First-principles data

* Fe3CoNi8 (P2/m): DFT-LDA shortest distance from Ni to its first shell of neighbours 2.423 Å, longest distance from Ni to its first shell of neighbours 2.455 Å
* CoNiGeSi (Pmm2): GGA-PBEsol density of states within about 0.2 eV of the Fermi level 0.534 states/eV per atom, mean Fermi velocity 3.086 10⁵ m/s
* Ca2MgZn3O6 (R3), biaxially strained by -3% in the (0001) plane: rigid-ion Morse (force field) volume 13 Å³/atom
* CsKMgSe2 (P-4m2): r²SCAN elastic constant C33 47.81 GPa, elastic constant C44 6.38 GPa, Poisson's ratio (Hill average) 0.350, longitudinal speed of sound in a polycrystal 3.304 km/s, transverse speed of sound in a polycrystal 1.587 km/s, elastic Debye temperature 163.5 K